First-principles data

HSE06 on r2SCAN geometries gives 4H-SiC (P63mc) with V on 2.78% of the Si sites (1.3×10²¹ cm⁻³) (periodic array of neutral dopants, site beside 4 C (quasi-cubic), at the undoped r2SCAN lattice, site symmetry m, no spin-orbit coupling) (remark: not checked against measurements; another form is close in energy, and other methods may prefer it) a calculated centre of the lowest majority-spin V d defect level in the gap relative to the valence-band edge of 0.36 eV, a calculated bottom of the lowest majority-spin V d level in the gap (above the valence band edge) of 0.30 eV, a calculated upper edge of the lowest majority-spin V d gap state, relative to the VBM of 0.49 eV, an occupancy of the lowest-lying majority-spin V d gap state of 100 % and a share on V of the lowest majority-spin V d level in the gap of 70 %.